Task: estimate the r²SCAN on HSE06 geometries result for a cobalt interstitial defect neighboring tin on a lattice site in silicon-I (charge +1, spin 1, about C2v symmetry, nucleus: Si with 4 Si at 2.35 to 2.39 Å and 1 Co at 2.76 Å, 2.76 Å from the atom with the most spin, mean of 4 alike) (remark: the isotropic part lacks core polarization).
Answer: isotropic ²⁹Si hyperfine coupling a -7.44 MHz and axial ²⁹Si hyperfine coupling b (A∥ = a + 2b) -1.23 MHz

Task: estimate the HSE result for an oxygen substitutional on carbon neighboring a germanium substitutional on silicon in 4H-silicon carbide in P63mc, #186 (4H polytype, charge +1, spin 1/2, on the hexagonal site of C and the quasi-cubic site of Si, about Cs symmetry, nucleus: Si with 4 C at 1.87 to 1.89 Å, 2.96 Å from the atom with the most spin, mean of 2 alike) (remark: the isotropic part lacks core polarization).
Answer: isotropic ²⁹Si hyperfine coupling a -33.5 MHz and axial ²⁹Si hyperfine coupling b (A∥ = a + 2b) -1.84 MHz